DFT results

[r²SCAN+rVV10] Mg3ZnO4 in C2/c, Cu substituting for Zn, 1 in 4: net spin moment of the cell = 1 μB, largest spin moment on one atom = 0.694 μB
[HISS] KH3Cu2P2O8F2 in #12, neutral oxygen vacancy defect (site 1 of 3), 36-atom simulation cell: net spin moment of the cell = 2 μB, largest spin moment on one atom = 0.825 μB
[r²SCAN] SrLiBO3 in #14, silicon at the boron position, 1 of 4 replaced: net spin moment of the cell = 1 μB, largest spin moment on one atom = 0.087 μB
[vdW-DF-cx] Ag3Ga2AlSe6 in I-4, Hg substituting for Ga (site 2 of 3), 1 in 4 (remark: doubtful): net spin moment of the cell = 0.000 μB, largest spin moment on one atom = 0.000 μB
[rVV10] 1T-SnSe2 in #164, copper at the tin position, 1 of 9 replaced (remark: doubtful: it relaxed to a cell whose proportions differ from the given one's by over 8%): net spin moment of the cell = 0.750 μB, largest spin moment on one atom = 0.132 μB
[LAK] akimotoite (MgSiO3) in R-3, Mo substituting for Mg, 1 in 8: net spin moment of the cell = 2 μB, largest spin moment on one atom = 1.707 μB
[r²SCAN+D3(BJ)-ATM] AlCdSbTe in #160, bismuth at the tellurium position, 1 of 7 replaced (remark: doubtful): net spin moment of the cell = 0.500 μB, largest spin moment on one atom = 0.104 μB
[GGA-PBEsol] B20 CoSi in #198, titanium at the cobalt position, 1 of 16 replaced (remark: doubtful: the moment doesn't fit the electron count, so bands are partly filled on this k-mesh): net spin moment of the cell = 1.784 μB, largest spin moment on one atom = 0.375 μB